Computed values

| formula | symmetry | system | functional | defect formation energy [eV] |
|---|---|---|---|---|
| Sc2ZrAs2Se2 | Pmmm | neutral Se interstitial, 28-atom cell, from the pure elements | DFT-LDA | -0.08 |